Computed values

r2SCAN+rVV10 gives MgSb2Te4 (R-3m) a calculated band gap of 0.61 eV.
r²SCAN predicts that BaInAmO4 (P21/c) has an other spins edge below the valence band top of 2.06 eV and an other spins edge above the conduction band bottom of 0.86 eV.